Al2O3 on As-terminated In0.5Ga0.5As(001), As atom (bonded to 1 S at 2.39 Å, 1 Ga at 2.60 Å and 1 In at 2.69 Å; bonded to the added S; 0.9 Å into the In0.5Ga0.5As from the interface) at an As dangling bond (backed by one As, one Ga and one In) with S in place of the As (charge 0; 1.3 Å into the In0.5Ga0.5As from the interface) in a stack; HSE (remark: one small model of the interface; the alloy is an ordered stand-in); IAO-derived net atomic charge q(As) in the ground state 0.00 e